Calculated properties

clean W(110) surface, reaction HfCl4 → HfCl3* + Cl* at a full inhibitor layer of butyltrihydroxysilane (bound by Si(nBu)(OH)3 → SiC4H11O3* + ½ H2; 5.4 per nm²), less one molecule per cell,, 1.48 nm² periodic slab, gas held at 10 Pa by transition-state theory on r2SCAN+rVV10 (remark: not checked against measurements; from a constrained structure, not a true saddle; the inhibitors move aside, over an unknown barrier; the reference layer relaxed to a lower form; the top may be a constrained point on the way into the layer; with estimated vibrations) -> log10 A (s⁻¹), reaction from the adsorbed state, 250 °C 11.6, log10 k_fwd (k_fwd in s⁻¹, adsorbed reactant) at 250 °C -7.5
clean Ru(0001) surface, reaction OctPO3H2 → C8H18O3P* + H* (by C-H scission; OctPO3H2 = octylphosphonic acid), 1.57 nm² periodic slab, gas held at 10 Pa by transition-state theory on r2SCAN+rVV10 (remark: this method missed its lab check on sticking probabilities; crowded by its periodic images; with estimated vibrations) -> log10 A (s⁻¹), reaction from the adsorbed state, 250 °C 12.2, log10 k_fwd (k_fwd in s⁻¹, adsorbed reactant) at 250 °C 7.5
pristine TiN(100), reaction HexSH → C6H13S* + H* (by S-H scission, with the H going to the surface's N; HexSH = hexanethiol), 1.16 nm² periodic slab, gas held at 10 Pa by transition-state theory on r2SCAN+rVV10 (remark: this method missed its lab check on sticking probabilities; crowded by its periodic images) -> log10 A (s⁻¹), reaction from the adsorbed state, 250 °C 12.8, log10 k_fwd (k_fwd in s⁻¹, adsorbed reactant) at 250 °C 11.2
amorphous Al2O3 with 7.2 OH per nm², reaction MoCl5 → MoCl4* + Cl* at a full inhibitor layer of ethanol (bound by EtOH + OH* → C2H5O* + H2O; 5.4 per nm²), less one molecule per cell,, 1.11 nm² cell, gas at 10 Pa by transition-state theory on r2SCAN+rVV10 (remark: not checked against measurements; from a constrained structure, not a true saddle; one patch of a glass that a learned potential made; the slab has a lower form; the true top may be higher; with estimated vibrations) -> log10 A (s⁻¹), reaction from the adsorbed state, 400 °C 13.2, log10 k_fwd (k_fwd in s⁻¹, adsorbed reactant) at 400 °C -2.4
amorphous SiO2 surface with an OH density of 4.1 nm⁻², reaction O-[C5H13O2Si]* + HfCp2Me2 → O-Hf(C5H5)2Me* + [C5H13O2Si]Me (HfCp2Me2 = bis(cyclopentadienyl)dimethylhafnium) at a full inhibitor layer of trimethoxy(propyl)silane (bound by Si(nPr)(OMe)3 + H* → SiC5H13O2* + CH4O; 2.8 per nm²), less one molecule per cell,, 1.45 nm² periodic slab, gas held at 10 Pa by transition-state theory on r2SCAN+rVV10 (remark: not checked against measurements; a higher saddle may lie on the way; from a constrained structure, not a true saddle; one patch of a glass that a learned potential made; the slab has a lower form; with estimated vibrations) -> log10 A (s⁻¹), reaction from the adsorbed state, 250 °C 10.9, log10 k_fwd (k_fwd in s⁻¹, adsorbed reactant) at 250 °C -11.4
amorphous HfO2 surface with an OH density of 6.7 nm⁻², reaction O-H* + Hf(MeCp)2Me(OMe) → O-Hf(MeCp)2(OMe)* + CH4 (Hf(MeCp)2Me(OMe) = methoxo(methyl)bis(methylcyclopentadienyl)hafnium) at a full inhibitor layer of butanethiol (bound by BuSH + OH* → C4H9S* + H2O; 3.3 per nm²), less one molecule per cell,, 1.19 nm² periodic slab, gas held at 10 Pa by transition-state theory on r2SCAN+rVV10 (remark: not checked against measurements; one patch of a glass that a learned potential made; with estimated vibrations) -> log10 A (s⁻¹), reaction from the adsorbed state, 250 °C 9.5, log10 k_fwd (k_fwd in s⁻¹, adsorbed reactant) at 250 °C 5.2
amorphous Si3N4 film surface with NH2 and NH site densities of 4.3 and 4.3 nm⁻², respectively, reaction [C11H19O2]* + Hf(NMe2)4 → NMe2* + [C11H19O2]Hf(NMe2)3 (Hf(NMe2)4 = tetrakis(dimethylamido)hafnium) at a full inhibitor layer of 2,2,6,6-tetramethyl-3,5-heptanedione (enol) (bound by Hthd + NH2* → C11H19O2* + NH3; 1.7 per nm²), less one molecule per cell,, 1.16 nm² periodic slab, gas held at 10 Pa by transition-state theory on r2SCAN+rVV10 (remark: not checked against measurements; from a constrained structure, not a true saddle; its edge-sharing tetrahedra may be unusually reactive; one patch of a glass that a learned potential made; other bonds change too; the reference layer relaxed to a lower form; the slab has a lower form; with estimated vibrations) -> log10 A (s⁻¹), reaction from the adsorbed state, 250 °C 7.4, log10 k_fwd (k_fwd in s⁻¹, adsorbed reactant) at 250 °C -41.5
clean Cu(111) surface, reaction HfCp(NMe2)3 → Hf(C5H5)(NMe2)2* + NMe2* (HfCp(NMe2)3 = (cyclopentadienyl)tris(dimethylamido)hafnium) at a full inhibitor layer of 1-hexyne (bound by BuCCH → C6H9* + ½ H2; 6.1 per nm²), less one molecule per cell,, 1.48 nm² periodic slab, gas held at 10 Pa by transition-state theory on r2SCAN+rVV10 (remark: not checked against measurements; a surface atom is drawn up, over an unknown barrier; from a constrained structure, not a true saddle; with estimated vibrations) -> log10 A (s⁻¹), reaction from the adsorbed state, 250 °C 9.8, log10 k_fwd (k_fwd in s⁻¹, adsorbed reactant) at 250 °C -31.5